SevenNet-l3i5 (machine-learned potential) gives Cr1 Mo1 N2 (space group P4/mmm) an atomic volume of 9.5 A^3/atom.
LDA gives cubic perovskite PbZrO3 a formation energy per atom of -2.84 eV/atom.